Calculated properties

| Formula | Symmetry | System | Functional | Result |
|---|---|---|---|---|
| TlPbGaS₃ | Cmcm, orthorhombic | - | HSE06 | calculated band gap 1.57 eV |
| Zr₃Fe | C2/m, monoclinic | - | r2SCAN | interband ε2 (3 eV) 17; interband ε2 (5 eV) 9.4 |
| α-Cu₇PSe₆ | - | - | r2SCAN | electron effective mass 0.56 electron masses |
| CoTiF₆ | C2/m, monoclinic | - | HSE06 | calculated band gap 3.84 eV |
| TiZn₂Sn | P4/mmm, tetragonal | 119Sn Mössbauer resonance | r2SCAN | isomer shift against CaSnO3 or SnO2 (Sn) 1.71 mm/s; quadrupole splitting (Sn) -1.38 mm/s; field gradient Vzz (Sn) 16.6 ×10²¹ V/m²; field gradient's asymmetry (Sn) 0.00 |
| LiFeBO₃ | P1, triclinic | - | r2SCAN+U | magnetic moment 0.22 μB per atom |
| Ti3NbNi12 | P4/mmm | - | r2SCAN | permittivity at 633 nm (ε1) 3.4; permittivity at 633 nm (ε2) 55 |
| BaMg₂PtGa | P4/mmm, tetragonal | - | r2SCAN | electrons per atom (filled shells, Ga 4p) 2.9; band centre from the Fermi level (filled shells, Ga 4p) -2.55 eV |